First-principles data

We ran DFT-r2SCAN on Ca3SiN3H (C2/c, #15) and found that its effective mass of electrons is 1.60 m_e.
When Au4Ag4Sb (I4/mmm, #139) is calculated with DFT-r2SCAN, the orbital-resolved DOS at E_F for Ag 4d (eV⁻¹ per Ag atom) is 0.051, the orbital-resolved DOS at E_F for Au 5d (eV⁻¹ per Au atom) is 0.080, the orbital-resolved DOS at E_F for Sb 5s (eV⁻¹ per Sb atom) is 0.064 and the orbital-resolved DOS at E_F for Sb 5p (eV⁻¹ per Sb atom) is 0.60.